trigonal Hf2Sn2S5Se3 (P3m1), In at the Sn position (next to 3 S and 3 Se), 1 out of 6 | r2SCAN+D3(BJ) | substitution energy: 0.4 eV
orthorhombic Cd3STe2 (Imm2), Cl at the S position, 1 out of 5 | HSE06 hybrid DFT | substitution energy: 0.9 eV
kesterite Cu2ZnGeS4 (I-4), Mn at the Zn position, 1 out of 5 | DFT (PBEsol) | substitution energy: 0.6 eV
orthorhombic WAl3 (Pmm2), Mo at the W position, 1 out of 8 | r2SCAN meta-GGA | substitution energy: -0.4 eV
chalcopyrite CuBSe2, Pt at the Cu position, 1 out of 10 | HSE06 hybrid DFT | substitution energy: 1.3 eV
orthorhombic Fe4GaAl3 (Pmmm), Mn at the Fe position (next to 6 Al and 2 Ga), 1 out of 16 | DFT (PBEsol) | substitution energy: 0.2 eV
monoclinic YSc4AlN6 (Cm), S at the N position (next to 1 Al, 3 Sc and 2 Y), 1 out of 12 | PET-MAD-S 1.6+D3(BJ) (machine-learned potential) | substitution energy: 1.3 eV
orthorhombic BaIrPdIn2 (Cmme), Pb at the In position (5-fold site), 1 out of 12 | HSE06 hybrid DFT | substitution energy: 0.2 eV